DFT results

Calculations on Y2NiSn3 [Cm] with r2SCAN yield an electrons per atom (filled shells, Sn 5p) of 2.8 and a band centre from the Fermi level (filled shells, Sn 5p) of -2.93 eV. With r2SCAN, we obtain for Pt2ZrGe [Cmcm] an electrons per atom (filled shells, Pt 5d) of 8.9, a band centre from the Fermi level (filled shells, Pt 5d) of -4.17 eV, an electrons per atom (filled shells, Zr 4d) of 2.9, a band centre from the Fermi level (filled shells, Zr 4d) of -3.14 eV, an electrons per atom (filled shells, Ge 4s) of 1.4 and a band centre from the Fermi level (filled shells, Ge 4s) of -10.12 eV. Calculations on Mn6TiSi6 [P6/mmm] with r2SCAN yield an electrons per atom (filled shells, Ti 3d) of 3.0, a band centre from the Fermi level (filled shells, Ti 3d) of -2.12 eV, an electrons per atom (filled shells, Mn 3d) of 6.0, a band centre from the Fermi level (filled shells, Mn 3d) of -2.30 eV, an electrons per atom (filled shells, Si 3p) of 2.9 and a band centre from the Fermi level (filled shells, Si 3p) of -4.05 eV. With r2SCAN+U, we obtain for CrPrTeO6 [P-31c] an electrons per atom (filled shells, Pr 5d) of 1.0, a band centre from the valence band top (filled shells, Pr 5d) of -3.70 eV, an electrons per atom (filled shells, Cr 3d) of 4.1, a band centre from the valence band top (filled shells, Cr 3d) of -1.89 eV, an electrons per atom (filled shells, Te 5s) of 0.7 and a band centre from the valence band top (filled shells, Te 5s) of -9.83 eV. With r2SCAN, we obtain for GaAu2Na6 [R-3m] an electrons per atom (filled shells, Au 5d) of 9.8, a band centre from the Fermi level (filled shells, Au 5d) of -4.40 eV, an electrons per atom (filled shells, Ga 4s) of 1.6, a band centre from the Fermi level (filled shells, Ga 4s) of -5.97 eV, an electrons per atom (filled shells, Ga 4p) of 2.7 and a band centre from the Fermi level (filled shells, Ga 4p) of -1.97 eV. Calculations on ScCaAsO [Pmma] with r2SCAN yield an electrons per atom (filled shells, O 2p) of 5.1 and a band centre from the valence band top (filled shells, O 2p) of -4.75 eV. Calculations on SrCu2Zn [Pmmn] with r2SCAN yield an electrons per atom (filled shells, Cu 3d) of 9.8, a band centre from the Fermi level (filled shells, Cu 3d) of -3.16 eV, an electrons per atom (filled shells, Zn 3d) of 10 and a band centre from the Fermi level (filled shells, Zn 3d) of -7.42 eV. With r2SCAN+rVV10, we obtain for PdCa2Sb [P21/m] an electrons per atom (filled shells, Pd 4d) of 9.7, a band centre from the Fermi level (filled shells, Pd 4d) of -2.64 eV, an electrons per atom (filled shells, Sb 5s) of 1.7, a band centre from the Fermi level (filled shells, Sb 5s) of -9.50 eV, an electrons per atom (filled shells, Sb 5p) of 4.6 and a band centre from the Fermi level (filled shells, Sb 5p) of -2.50 eV. With r2SCAN, we obtain for Y3NbPd12 [P4/mmm] an electrons per atom (filled shells, Y 4d) of 2.0, a band centre from the Fermi level (filled shells, Y 4d) of -2.89 eV, an electrons per atom (filled shells, Nb 4d) of 4.0, a band centre from the Fermi level (filled shells, Nb 4d) of -3.32 eV, an electrons per atom (filled shells, Pd 4d) of 9.3 and a band centre from the Fermi level (filled shells, Pd 4d) of -2.94 eV. With r2SCAN+U, we obtain for Fe2GdRaO5 [P4/mmm] an electrons per atom (filled shells, Gd 5d) of 1.3, a band centre from the valence band top (filled shells, Gd 5d) of -4.62 eV, an electrons per atom (filled shells, Gd 4f) of 7.1, a band centre from the valence band top (filled shells, Gd 4f) of -4.48 eV, an electrons per atom (filled shells, Fe 3d) of 5.9 and a band centre from the valence band top (filled shells, Fe 3d) of -6.03 eV. Calculations on Ba3Pd2Bi4 [C2/m] with r2SCAN+rVV10 yield an electrons per atom (filled shells, Ba 5p) of 6.0, a band centre from the Fermi level (filled shells, Ba 5p) of -14.01 eV, an electrons per atom (filled shells, Pd 4d) of 9.5, a band centre from the Fermi level (filled shells, Pd 4d) of -2.85 eV, an electrons per atom (filled shells, Bi 6s) of 1.8 and a band centre from the Fermi level (filled shells, Bi 6s) of -10.84 eV. With r2SCAN, we obtain for Cu3Ca2Si [P63/mmc] an electrons per atom (filled shells, Cu 3d) of 9.8, a band centre from the Fermi level (filled shells, Cu 3d) of -3.18 eV, an electrons per atom (filled shells, Si 3p) of 3.9 and a band centre from the Fermi level (filled shells, Si 3p) of -2.86 eV.